First-principles data

With DFT-PBEsol, we obtain for RhNiAl (Fmmm) a DOS within ~0.2 eV of EF of 0.653 states/eV per atom.
With DFT-PBEsol, we obtain for Mn2FeGe (P4/mmm) an average volume per atom of 12 Å³/atom.
Calculations on HfZrSeO5 (Pm) with HSE06+D3 yield a theoretical lowest direct band-gap energy E_dir of 2.046 eV.
Calculations on rhombohedral Nb₂Pb₃O₈ (R-3m) with DFT-PBEsol yield a theoretical lowest direct band-gap energy E_dir of 3.141 eV.
With DFT (LDA), we obtain for tetragonal ReVZr₂Ge₂ (P-4m2) a formation enthalpy of -0.6 eV per atom.
With DFT-HSE06, we obtain for tetragonal Al₂CuAgS₄ (I-42m) (+1.5% biaxial strain in the (001) plane, other dimensions held) a me* of 0.24 m0.
With DFT-PBEsol, we obtain for rhombohedral InCa₈N₄ (R-3m) a formation enthalpy of -0.7 eV per atom.
With DFT (LDA), we obtain for Ta12RhAuSb2 (Pmm2) (+1.6% biaxial strain in the (001) plane, other dimensions held) a theoretical band gap Eg of 0.0 eV.